[PBEsol] a single Al adatom at a close-packed step of Ir(100) (remark: the same calculation in r2SCAN+rVV10 missed its lab check on barriers): diffusion barrier for hops on the terrace above the step = 1.123 eV, step-edge diffusion barrier (hopping along the step's foot) = 0.767 eV, step-edge crossing barrier for a downward hop, referenced to the adatom at the upper edge = 1.407 eV, Ehrlich–Schwöbel barrier via hopping (saddle-point energy at the step minus that on the terrace) = 0.342 eV, step-down diffusion barrier via atomic exchange, relative to the upper-edge site = 1.767 eV, Ehrlich–Schwoebel barrier for exchange (step-descent saddle energy minus terrace saddle energy) = 0.702 eV